Calculated properties

1. Y2Au (Pnma): OFR2 computed band gap 0.00 eV
2. Au6InSn3 (Cmc21), neutral carbon interstitial (C(i)), supercell of 40 atoms: PBEsol N(E) within ~0.4 eV of E_F 0.363 states/eV per atom
3. Ca4Y7PbO16 (C2), dopant pair: middle: r2SCAN+rVV10 pair association energy (negative favors association) -0.614 eV
4. low quartz (silica), (0001) surface, 7.3-Å-thick slab: PBEsol+D3(BJ) (remark: doubtful: it includes the strain energy of another functional's geometry) surface energy per unit area 2.51 J/m²; vs experiment: SiO2 (quartz, P3121): mean surface energy 0.78 J/m² (powder)
5. HfTi4C5 (R-3m), Zr substituting for Hf, 1 in 4: r2SCAN+SOC N(E) within ~0.4 eV of E_F 0.140 states/eV per atom
6. orthorhombic tungsten monoboride, tungsten-site molybdenum (Mo(W)), on 1 of 14 sublattice sites: BLYP (remark: doubtful: it includes the strain energy of another functional's geometry) energy of substitution -0.35 eV
7. Y3Sc3In2N8 (P2/m), nitrogen-site carbon (C(N)) (next to 1 In, 2 Sc and 3 Y), on 1 of 16 sublattice sites: HSE06 computed widest band gap in the vicinity of the Fermi level 0.983 eV, computed HOMO-LUMO gap 0.000 eV
8. TiSnPt2Se8, platinum-site aluminum (Al(Pt)) (site 1 of 2) in a sheet, on 1 of 6 sublattice sites: r2SCAN lattice parameter along the a axis 3.665 Å, lattice parameter b 12.64 Å, vertical distance between the top and bottom atoms 3.199 Å, mean dopant-site bond length (CN = 6) 2.549 Å, change in the in-plane area per atom -0.638 %
9. CoTeS, sulfur-site phosphorus (P(S)) in a sheet, on 1 of 12 sublattice sites: r2SCAN (remark: doubtful) work function 4.56 eV
10. Ti2TaNbC4 (Pmm2), carbon-site phosphorus (P(C)) (site 4 of 4), on 1 of 16 sublattice sites: r2SCAN lattice parameter along the a axis 3.142 Å, lattice parameter b 4.461 Å, length of lattice vector c 6.284 Å, mean dopant-site bond length (CN = 6) 2.375 Å, relative change in volume per atom 3.096 %
11. (110) TlInF3 surface (C2/m), 8.4-Å-thick slab: HISS computed band gap 4.23 eV
12. Sr2Fe2OSe2F2 (I4/mmm), (100) surface, 4.0 Å film: PBEsol avg. NN distance r_NN 2.290 Å, distance between the top and bottom atomic planes of the slab 4.534 Å, separation of the closest pair of atoms 2.011 Å